Simulation summary

1. inward transport of atomic nitrogen at the silicon-terminated (112) facet of MoSi2 in its tetragonal form, N at 1.2 at./nm², from its strongest binding site on the surface to its strongest within 2.15 Å below it: RPBE on rescaled rev-vdW-DF2 geometries (remark: not checked against measurements) overall classical barrier height (ZPE excluded) 2.31 eV
2. W(110) with 3.5 F per nm² on its terrace, etch step *WOF + *F → WOF2(g) (the W is an adatom, and takes F from the terrace), 1.13 nm² cell: rev-vdW-DF2//r2SCAN+rVV10 (remark: not checked against measurements; a structure isn't fully relaxed; its electronic state is in doubt; the open-shell product is less sure) overall activation barrier including product desorption (maximum energy increase from any state to a subsequent one) 5.14 eV
3. NiAl(110) with 1.1 Cl per square nanometre adsorbed on its terrace, etch step *Ni + *Cl → NiCl(g) (the Ni is an adatom, and takes Cl from the terrace), in-plane supercell area: 0.92 nm2: RPBE//r2SCAN+rVV10 (remark: not checked against measurements; another form of the site takes a further ligand with no barrier; the open-shell product is less sure) overall activation barrier including product desorption (maximum energy increase from any state to a subsequent one) 2.75 eV
4. N migration at Rh(111) (toward the bulk), 1.8 N/nm², most stable site at depth ≤ 2.15 Å → most stable site at 2.15–4.3 Å depth: RPBE on rescaled rev-vdW-DF2 geometries overall classical barrier height (ZPE excluded) 2.44 eV
5. hydroxylated α-Al2O3(0001) with 15.3 bridging OH/nm², reaction O-H* + Ta(NMe2)5 → O-Ta(NMe2)4* + HNMe2 (first ligand exchange), 1.37 nm² simulation cell: ωB97M-V//r2SCAN+rVV10 (remark: r2SCAN+rVV10 missed its lab check on barriers; includes a rearrangement after desorption) effective energy barrier including the desorption step (largest climb from any state to any later state) 1.32 eV
6. outward diffusion of B at the Ta(110) surface, 1.6 B atoms/nm², from its most stable site up to 2.15 Å deep to that on the surface: RPBE on rescaled rev-vdW-DF2 geometries (remark: not checked against measurements) overall classical barrier height (ZPE excluded) 1.03 eV
7. AlN(0001), with three F for every four top Al atoms, etch step *AlF + *N + HF(g) + H2O(g) → *AlF-F + *N-H + H2O(g) (HF splitting its H-F bond over AlF and N, with H2O as the proton's relay), N–Al = 1.91/1.93/1.94/1.95 Å for one N of the site before the step, 1.00 nm² supercell: RPBE//r2SCAN+rVV10 (remark: not checked against measurements; a better way to the gas may need less; a higher saddle may lie on the way; a lower path may exist; other bonds change too; the polar slab has an unscreened field; the saddle covers only a later part of the step) overall Ea (max. rise from any state to a later one, incl. desorption) 2.84 eV
8. aminated monoclinic HfO2(001), with 3.8 bridging NH2 and 3.8 bridging OH per nm², etch step *Hf + *NH2 + HI(g) → *Hf-I + NH3(g) (HI turning NH2 into NH3), in-plane supercell area: 1.06 nm2: r2SCAN+rVV10 (remark: not checked against measurements; a better way to the gas may need less; no saddle was found; the surface is metastable, as it has a lower form) overall activation barrier including product desorption (maximum energy increase from any state to a subsequent one) 1.23 eV
9. inward diffusion of N at the Cu(111) surface, 2.0 N atoms/nm², from its most stable site on the surface to that up to 2.15 Å deep: RPBE on rescaled rev-vdW-DF2 geometries overall classical barrier height (ZPE excluded) 0.60 eV
10. β-ZrF4(-111), ligand transfer F* + Sn(acac)2 → acac* + SnF(acac), which hands acac to a top Zr atom (originally bonded to 6 F), 1.80 nm² cell: rev-vdW-DF2//r2SCAN+rVV10 (remark: r2SCAN+rVV10 missed its lab check on barriers; a lower path may exist; no saddle was found) overall activation barrier including product desorption (maximum energy increase from any state to a subsequent one) 1.12 eV
11. inward diffusion of O at the Si-terminated NiSi2(111) surface, 2.0 O atoms/nm², from its most stable site on the surface to that up to 2.58 Å deep: r2SCAN+rVV10 on rescaled rev-vdW-DF2 geometries (remark: not checked against measurements) overall classical barrier height (ZPE excluded) 2.08 eV
12. inward diffusion of O at the ferromagnetic Co(0001) surface, 2.1 O atoms/nm², from its most stable site up to 2.15 Å deep to that 2.15 to 4.3 Å deep: rev-vdW-DF2 overall classical barrier height (ZPE excluded) 1.76 eV, ΔZPE‡ 0.01 eV, rate prefactor ν at 300 °C 5.1e+12 s⁻¹
13. Nb(110) whose terrace holds 0.8 Cl atoms per nm², etch step *NbOCl + *Cl → NbOCl2(g) (the Nb is an adatom, and takes Cl from the terrace), in-plane supercell area: 1.23 nm2: r2SCAN+rVV10 (remark: not checked against measurements; the open-shell product is less sure; the saddle may be that of another motion) overall activation barrier including product desorption (maximum energy increase from any state to a subsequent one) 5.98 eV
14. Si(100)-(2×1):Cl with one Cl on each dimer atom, etch step (*Si)2(*SiCl)GeCl → the surface without it + GeCl2(g) (GeCl2 leaving, with its neighbour's Cl; Ge in place of the reacting Si atom), in-plane supercell area: 1.18 nm2: HSE06-D3(BJ)//r2SCAN+rVV10 (remark: r2SCAN+rVV10 missed its lab check on barriers; a spin crossing wasn't calculated; for the first to leave a perfect terrace; other bonds change too; the products lie above the transition state; the saddle covers only part of the step) overall activation barrier including product desorption (maximum energy increase from any state to a subsequent one) 5.26 eV
15. Mo(110) with 5.4 Cl per nm² on its terrace, etch step *MoOCl2 + *Cl → MoOCl3(g) (the Mo is an adatom, and takes Cl from the terrace), 1.12 nm² cell: rev-vdW-DF2//r2SCAN+rVV10 (remark: not checked against measurements; the open-shell product is less sure; the saddle may be that of another motion) overall activation barrier including product desorption (maximum energy increase from any state to a subsequent one) 4.68 eV
16. (101)-oriented alpha-cristobalite SiO2 with a silanol number of 4.9 OH/nm2 (all single silanols), reaction O-H* + SiH3(NSi2H6) → O-SiH2(NSi2H6)* + H2 (first ligand exchange), computational cell spanning 1.63 nm^2: HSE06-D3(BJ)//r2SCAN+rVV10 (remark: r2SCAN+rVV10 missed its lab check on barriers; includes a rearrangement after desorption) overall Ea (max. rise from any state to a later state, incl. desorption) 1.46 eV